First-principles data

CCSD(T)//ωB97X-D3(BJ) predicts that the gas-phase dissociative electron attachment e⁻ + Ru(CO)(PMe3) → Ru(CO)⁻ + PMe3 (remark: not checked against measurements; some of this molecule's thresholds have a large triples correction; a ground state's spin is unsure; spin-contaminated) has a thermochemical threshold energy at 0 K of 0.73 eV.

ωB97M-V//ωB97X-D3(BJ) predicts that the gas-phase dissociative ionization e⁻ + SbH(NEtMe)2 → Sb(NEtMe)2⁺ + H + 2 e⁻ (remark: not checked against measurements) has a thermochemical threshold energy at 0 K of 8.66 eV.

B2GP-PLYP-D3(BJ)//ωB97X-D3(BJ) predicts that the gas-phase dissociative electron attachment e⁻ + MnCp(C2H4)(CO)2 → MnCp(CO)2⁻ + C2H4 (remark: not checked against measurements; the double hybrid and the other functionals disagree; spin-contaminated) has a thermochemical threshold energy at 0 K of 1.35 eV.

B2GP-PLYP-D3(BJ)//ωB97X-D3(BJ) predicts that gas-phase Ru(PF3)4⁺ production via e⁻ + Ru(PF3)5 → Ru(PF3)4⁺ + PF3 + 2e⁻ (remark: not checked against measurements) has a thermochemical threshold energy at 0 K of 9.86 eV.

ωB97M-V//ωB97X-D3(BJ) predicts that the gas-phase dissociative electron attachment e⁻ + W(CO)5(PMe3) → W(CO)4(PMe3)⁻ + CO (remark: not checked against measurements) has a thermochemical threshold energy at 0 K of 0.42 eV.

CCSD(T)//ωB97X-D3(BJ) gives the gas-phase dissociative ionization e⁻ + TeCl(NEt2) → Te(NEt2) + Cl⁺ + 2 e⁻ (remark: not checked against measurements) a thermochemical threshold energy at 0 K of 15.62 eV.

r²SCAN-D4//ωB97X-D3(BJ) gives the gas-phase dissociative ionization e⁻ + Hf(OMe)4(thf) → Hf(OMe)3(thf) + OCH3⁺ (rearranged) + 2 e⁻ (thf: tetrahydrofuran) (remark: not checked against measurements) a thermochemical threshold energy at 0 K of 12.29 eV.

PBE0-D3(BJ)//ωB97X-D3(BJ) gives the gas-phase ion-pair formation e⁻ + Ti(NMe2)(OH)3 → Ti(OH)3⁻ + NMe2⁺ (rearranged) + e⁻ (remark: not checked against measurements) a thermochemical threshold energy at 0 K of 8.75 eV.

r²SCAN-D4//ωB97X-D3(BJ) predicts that the gas-phase reaction e + YCl2(NiPr2) → YCl(NiPr2)⁺ + Cl + 2e with rearrangement of the fragment ion (remark: not checked against measurements) has a thermochemical threshold energy at 0 K of 10.72 eV.

r²SCAN-D4//ωB97X-D3(BJ) gives the gas-phase dissociative ionization e⁻ + Ti(OMe)3(OSiMe3) → Ti(OMe)2(OSiMe3)⁺ + OCH3 + 2 e⁻ (remark: not checked against measurements) a thermochemical threshold energy at 0 K of 10.45 eV.

r²SCAN-D4//ωB97X-D3(BJ) gives the gas-phase dissociative electron attachment e⁻ + MgCp(OtBu) → Mg(OtBu)⁻ + Cp (remark: not checked against measurements) a thermochemical threshold energy at 0 K of 2.22 eV.

PBE0-D3(BJ)//ωB97X-D3(BJ) gives the gas-phase dissociative electron attachment e⁻ + Se(NH2)(OtBu) → Se(NH2)⁻ + OtBu (remark: not checked against measurements) a thermochemical threshold energy at 0 K of 0.90 eV.

CCSD(T)//ωB97X-D3(BJ) gives the gas-phase dissociative electron attachment e⁻ + GeMe2(CF3) → GeMe(CF3) + CH3⁻ (remark: not checked against measurements) a thermochemical threshold energy at 0 K of 2.00 eV.

CCSD(T)//ωB97X-D3(BJ) predicts that the gas-phase ion-pair formation e⁻ + PMe2(NEtMe) → PMe(NEtMe)⁺ + CH3⁻ + e⁻ (remark: not checked against measurements) has a thermochemical threshold energy at 0 K of 8.97 eV.

CCSD(T)//ωB97X-D3(BJ) predicts that the gas-phase dissociative ionization e⁻ + IrCp(PH3) → Ir(PH3) + Cp⁺ + 2 e⁻ (remark: not checked against measurements) has a thermochemical threshold energy at 0 K of 11.65 eV.

PBE0-D3(BJ)//ωB97X-D3(BJ) predicts that the gas-phase ion-pair formation e⁻ + Sc(OH)(OEt)2 → Sc(OH)(OEt)⁺ + OEt⁻ + e⁻ (remark: not checked against measurements) has a thermochemical threshold energy at 0 K of 8.97 eV.